HSE06+SOC run on In2Sn2O7 (Fd-3m), holes finished: absolute Seebeck coefficient S(T = 300 K) at doping level N = 1e+18 cm⁻³ = 653 uV/K, absolute Seebeck coefficient S(T = 300 K) at doping level N = 1e+19 cm⁻³ = 455 uV/K, absolute Seebeck coefficient S(T = 300 K) at doping level N = 1e+20 cm⁻³ = 265 uV/K, absolute Seebeck coefficient S(T = 300 K) at doping level N = 1e+21 cm⁻³ = 101 uV/K
HSE06+SOC run on chalcopyrite BeSnP2, hole transport finished: absolute Seebeck coefficient S(T = 600 K) at doping level N = 1e+18 cm⁻³ = 579 uV/K, absolute Seebeck coefficient S(T = 600 K) at doping level N = 1e+19 cm⁻³ = 383 uV/K, absolute Seebeck coefficient S(T = 600 K) at doping level N = 1e+20 cm⁻³ = 205 uV/K, absolute Seebeck coefficient S(T = 600 K) at doping level N = 1e+21 cm⁻³ = 76 uV/K
r2SCAN+SOC run on Cu2O3 (#43), hole transport (remark: The undoped crystal's own electrons and holes change the coefficient by 10 μV/K or more up to 10¹⁸ per cm³ at 300 K, up to 10²⁰ at 600 K and up to 10²¹ at 900 K, and the second set's often at heavier doping and lower temperature too. Those values, of which some even have their sign reversed, hang on the gap, and on giving electrons and holes the same relaxation time. r2SCAN usually makes a gap too narrow. HSE06 gives these bands a gap of 1.52 eV; The holes are so heavy that they may hop rather than move in bands, which the calculation assumes) finished: maximum PF/τ at 300 K = 21 ×10¹⁰ W/(m K² s), maximum PF/τ at 600 K = 20 ×10¹⁰ W/(m K² s), maximum PF/τ at 900 K = 4.5 ×10¹⁰ W/(m K² s)
r²SCAN run on chalcopyrite CuBSe2 (#122), evaluated at temperature T = 300 K finished: frequency at 50% cumulative lattice thermal conductivity = 45 cm-1, frequency at 90% cumulative lattice thermal conductivity = 118 cm-1
r2SCAN+SOC run on ScSe2 (#12), negative charge carriers (e⁻) (remark: The undoped crystal's own electrons and holes change the coefficient by 10 μV/K or more up to 10¹⁹ per cm³ at 600 K and up to 10¹⁹ at 900 K, and the second set's often at heavier doping and lower temperature too. Those values hang on the gap, and on giving electrons and holes the same relaxation time. r2SCAN usually makes a gap too narrow. HSE06 gives these bands a gap of 0.87 eV) finished: absolute Seebeck coefficient S(T = 900 K) at doping level N = 1e+18 cm⁻³ = -21 uV/K, absolute Seebeck coefficient S(T = 900 K) at doping level N = 1e+19 cm⁻³ = -166 uV/K, absolute Seebeck coefficient S(T = 900 K) at doping level N = 1e+20 cm⁻³ = -237 uV/K, absolute Seebeck coefficient S(T = 900 K) at doping level N = 1e+21 cm⁻³ = -87 uV/K
r²SCAN run on Pr2Mn2O3Se2 (#139) finished: rms displacement of Pr along c at 298 K = 0.091 Å, Pr RMS displacement ⊥ c at 298 K = 0.072 Å, rms displacement of Mn along c at 298 K = 0.173 Å, Mn RMS displacement ⊥ c at 298 K = 0.093 Å, rms displacement of O along c at 298 K = 0.159 Å, O RMS displacement ⊥ c at 298 K = 0.076 Å
HSE06+SOC run on ZnInON (#26), negative charge carriers (e⁻) finished: absolute Seebeck coefficient S(T = 600 K) at doping level N = 1e+18 cm⁻³ = -330 uV/K, absolute Seebeck coefficient S(T = 600 K) at doping level N = 1e+19 cm⁻³ = -152 uV/K, absolute Seebeck coefficient S(T = 600 K) at doping level N = 1e+20 cm⁻³ = -48 uV/K
r²SCAN run on Pd2Sc2O7 (#227) finished: first moment of the normalized palladium partial phonon density of states = 279 cm-1, first moment of the normalized scandium partial phonon density of states = 223 cm-1, first moment of the normalized oxygen partial phonon density of states = 482 cm-1
r²SCAN run on Zr3Ni4Bi4 (#121) (remark: signs depend on the cell's orientation) finished: piezoelectric matrix element d14 (strain-charge form) = -3.0 pC/N, piezoelectric matrix element d36 (strain-charge form) = -2.5 pC/N
r²SCAN run on SrBi2O6 (#162) finished: average second-order on-site IFC of Sr atoms = 87 N/m, average second-order on-site IFC of Bi atoms = 463 N/m, average second-order on-site IFC of O atoms = 174 N/m
r2SCAN+rVV10 run on o-SiP, evaluated at temperature T = 600 K finished: frequency at 50% cumulative lattice thermal conductivity = 70 cm-1, frequency at 90% cumulative lattice thermal conductivity = 185 cm-1
r2SCAN+rVV10 run on 3R-MoS2 (#160) finished: per-axis rms displacement of Mo atoms from equilibrium at 0 K = 0.032 Å, per-axis rms displacement of S atoms from equilibrium at 0 K = 0.044 Å